We ran r2SCAN+SOC on neutral antisite calcium on the antimony sublattice (Ca_Sb) (5-fold site) in Ca2MgPd4Sb3 (space group P-4m2) (supercell size: 30 atoms) and found that its DOS near EF (about ±0.4 eV) is 0.385 states/eV per atom.
We ran DFT-HSE06 on a substitutional calcium impurity at the titanium site (Ca_Ti) in 211 MAX phase Ti2AlC (on 1 of 16 sublattice sites) and found that its DOS near EF (about ±0.4 eV) is 0.310 states/eV per atom.
When MoCrC (space group P3m1) is calculated with MGGAC, the DOS near EF (about ±0.4 eV) is 0.707 states/eV per atom.
When Ge substituting for Al in MgV4AlC2 (space group P-6m2) (1 in 4) is calculated with DFT-PBEsol, the DOS near EF (about ±0.4 eV) is 0.636 states/eV per atom.
We ran optB88-vdW on the neutral phosphorus self-interstitial (P_i) in La2Pd5P2 (space group P4/mmm) (supercell size: 36 atoms) and found that its DOS near EF (about ±0.4 eV) is 0.324 states/eV per atom.
We ran vdW-DF-cx on MoCo2Ni (space group I4/mmm) and found that its DOS near EF (about ±0.4 eV) is 1.200 states/eV per atom.
We ran BEEF-vdW on TaMo4Si3 (space group C2/c) and found that its DOS near EF (about ±0.4 eV) is 0.651 states/eV per atom.
When Ti3Nb2C2N3 (space group I4/mmm) is calculated with DFT-HSE06, the DOS near EF (about ±0.4 eV) is 0.311 states/eV per atom.
We ran BEEF-vdW on a substitutional molybdenum impurity at the tantalum site (Mo_Ta) in 1T-tantalum disulphide (space group P-3m1) (on 1 of 9 sublattice sites) (remark: doubtful: a reported test of magnetic order or of stability may not show what is said of it) and found that its DOS near EF (about ±0.4 eV) is 0.363 states/eV per atom.
When a substitutional mercury impurity at the zinc site (Hg_Zn) (site 2 of 2) in BaPdZn2 (space group R3m) (on 1 of 16 sublattice sites) is calculated with DFT-r2SCAN, the DOS near EF (about ±0.4 eV) is 0.507 states/eV per atom.
When neutral carbon in an interstitial position (C_i) in Y3Au2Ag3 (space group P31m) (supercell size: 24 atoms) is calculated with WC, the DOS near EF (about ±0.4 eV) is 0.560 states/eV per atom.
When a neutral Ru vacancy in La5Ru2Au (space group Fmmm) (32-atom cell) is calculated with r2SCAN+SOC, the DOS near EF (about ±0.4 eV) is 0.955 states/eV per atom.
When the neutral strontium self-interstitial (Sr_i) in SrLa4Te5 (space group I4/mmm) (supercell size: 30 atoms) is calculated with N12, the DOS near EF (about ±0.4 eV) is 0.988 states/eV per atom.
We ran AM05 on Nb2F5 (space group Im-3m) (remark: doubtful: the average over energy may be far from the value at the Fermi level itself, and can even change the other way) and found that its DOS near EF (about ±0.4 eV) is 0.134 states/eV per atom.
We ran optB86b-vdW on a substitutional indium impurity at the mercury site (In_Hg) in MnHgTe2 (space group R-3m) (on 1 of 7 sublattice sites) and found that its DOS near EF (about ±0.4 eV) is 0.560 states/eV per atom, its spin polarization ratio near the Fermi energy is -4.06 %, its net μ_spin per cell is 23.06 μ_B and its largest local magnetic moment (spin contribution) is 3.271 μ_B.
We ran vdW-DF on the neutral tin self-interstitial (Sn_i) in CoSn8 (space group P31m) (supercell size: 27 atoms) and found that its DOS near EF (about ±0.4 eV) is 0.452 states/eV per atom.
When a neutral Fe-on-Mn antisite (next to 2 Cr, 4 Fe and 6 Mn) in CrMn5Fe2 (space group I4/mmm) (32-atom cell) is calculated with DFT-r2SCAN (remark: doubtful: the cell may not be fully relaxed), the DOS near EF (about ±0.4 eV) is 0.837 states/eV per atom.
We ran r2SCAN+SOC on Zr6N (space group C2/m) and found that its DOS near EF (about ±0.4 eV) is 0.818 states/eV per atom.
We ran DFT-HSE06 on a substitutional tantalum impurity at the zirconium site (Ta_Zr) in CaZrMn4Si4 (space group P4/mmm) (on 1 of 4 sublattice sites) and found that its DOS near EF (about ±0.4 eV) is 0.387 states/eV per atom, its spin polarization ratio near the Fermi energy is -15.76 %, its net μ_spin per cell is 54.28 μ_B and its largest local magnetic moment (spin contribution) is 3.523 μ_B.
When a neutral Nb-on-Mo antisite in TaNbWMo (space group Cmm2) (36-atom cell) is calculated with DFT-PBEsol (remark: doubtful), the DOS near EF (about ±0.4 eV) is 0.716 states/eV per atom.
When a substitutional tellurium impurity at the selenium site (Te_Se) (site 1 of 3) in TaSn2S3Se3 (space group P3m1) (on 1 of 12 sublattice sites) is calculated with r2SCAN+D3(BJ), the DOS near EF (about ±0.4 eV) is 0.254 states/eV per atom.
We ran DFT-PBEsol on a neutral calcium vacancy (V_Ca) (8-fold site) in Ca4Ag3Ge (space group R-3m) (supercell size: 32 atoms) and found that its DOS near EF (about ±0.4 eV) is 0.443 states/eV per atom.
We ran DFT-HSE06 on Cd substituting for Au (9-fold site) in SrAu4Zn6 (space group P-6m2) (12.5% Cd) and found that its DOS near EF (about ±0.4 eV) is 0.333 states/eV per atom.
When a substitutional iron impurity at the nickel site (Fe_Ni) in NiAgCu2 (space group P4/mmm) (on 1 of 8 sublattice sites) is calculated with DFT-PBEsol, the DOS near EF (about ±0.4 eV) is 0.656 states/eV per atom, the spin polarization ratio near the Fermi energy is -20.82 %, the net μ_spin per cell is 3.785 μ_B and the largest local magnetic moment (spin contribution) is 2.876 μ_B.